Within ωB97M-V/SMD//B3LYP-D4, Si–Si bond scission by HF2⁻ in water for the silicon model cluster SiH2(SiH3)–SiH3 (4 extra explicit H2O, [etchant] = 1 M, associative pathway) (remark: this method missed its lab check) is found to have a Gibbs free energy of the reactant complex relative to the separated reactants at 25 °C of 30.0 kJ mol⁻¹, a ΔG_TS1 vs. isolated reactants (Si–F bond making plus 2 H transfers, T = 25 °C) of 64.3 kJ mol⁻¹, a ΔG(INT) vs. separated reactants (adduct, 25 °C) of 59.2 kJ mol⁻¹, a TS2 free energy relative to the sum of the isolated reactants (Si-Si breaking, transfer of 2 H, T = 25 °C) of 104.7 kJ mol⁻¹ and a Gibbs energy ΔG of the post-reactive complex relative to the reactants at infinite separation (25 °C) of -64.3 kJ mol⁻¹.
Within DLPNO-CCSD(T)/CBS//B3LYP-D4 plus ωB97M-V/SMD solvation, the aqueous cleavage of the Si-N bond of Si(NH2)2(OH)-NHSiH3 (a cluster model of silicon nitride) by water (2 further explicit waters, in pure water, associative path) (remark: this method missed its lab check) is found to have a Gibbs free energy of the reactant complex relative to the separated reactants at 25 °C of 17.5 kJ mol⁻¹, a ΔG_TS1 vs. isolated reactants (Si–O bond making plus 2 H transfers, T = 25 °C) of 74.3 kJ mol⁻¹, a G_rel of the 1st intermediate (adduct, T = 25 °C, referenced to separated reactants) of -1.5 kJ mol⁻¹, a relative Gibbs energy of TS2 (hydrogen transfer, 25 °C, separated reactants as zero) of 44.7 kJ mol⁻¹, a ΔG(separated reactants → adduct Int2) at 25 °C of 45.2 kJ mol⁻¹ and a ΔG(separated reactants → adduct IM3) at 25 °C of 23.7 kJ mol⁻¹.
Within PBE0-D3(BJ)/SMD//B3LYP-D4, OH⁻(aq) cleavage of the Si-O linkage in SiF3-OAl(OH)3⁻, a cluster representing Al silicate (3 extra explicit H2O, [etchant] = 1 M, associative pathway) (remark: this method missed its lab check; continuum solvation is poor at so high a charge; includes the metal's uptake of water; the metal may hold too few waters; forms with a further bridge, which can be much lower, were left out) is found to have a Gibbs free energy of the reactant complex relative to the separated reactants at 25 °C of 24.2 kJ mol⁻¹, a G_rel of the 1st intermediate (adduct, T = 25 °C, referenced to separated reactants) of 37.7 kJ mol⁻¹, a ΔG(separated reactants → adduct Int2) at 25 °C of -34.1 kJ mol⁻¹, a ΔG‡ of TS3 (step with 2 H transfers) with respect to the separated reactants at 25 °C of 22.2 kJ mol⁻¹, a ΔG(separated reactants → adduct IM3) at 25 °C of 13.7 kJ mol⁻¹ and a Gibbs free energy of TS4 (Si–O bond formation) relative to the separated reactants at 25 °C of 40.7 kJ mol⁻¹.
the aqueous cleavage of the Al-N bond of Al(OH)2(H2O)-NH2 (a cluster model of AlN) by HF (3 further explicit waters, etchant at 1 mol/L, a path on which the metal first binds the new group) was studied in r2SCAN-D4/SMD//B3LYP-D4 (remark: this method missed its lab check; includes the metal's uptake of water; the metal may hold too few waters), where its Gibbs free energy of the reactant complex relative to the separated reactants at 25 °C equals -9.9 kJ mol⁻¹, its Gibbs free energy of the first transition state (Al-F bond formation and H transfer) relative to the separated reactants at 25 °C equals 16.1 kJ mol⁻¹, its Gibbs free energy change from the separated reactants to the bond-intact intermediate bearing a new non-water ligand on the metal center at 25 °C equals -40.1 kJ mol⁻¹, its ΔG_TS2 relative to the free reactants (Al-N breaking, T = 25 °C) equals -6.8 kJ mol⁻¹ and its Gibbs energy ΔG of the post-reactive complex relative to the reactants at infinite separation (25 °C) equals -52.2 kJ mol⁻¹.